First-principles data

1. 1T-HfSe2 [P-3m1], +3% uniaxial strain along [0001], other dimensions held: GLLB-SC harmonic average of the effective mass of holes over crystal directions 0.300 mₑ
2. thallium vanadium fluoride (TlVF8) [Amm2], -1% [001] uniaxial strain: G0W0+BSE lowest direct exciton binding energy 2.440 eV, photon energy of the first optically allowed exciton resonance 3.607 eV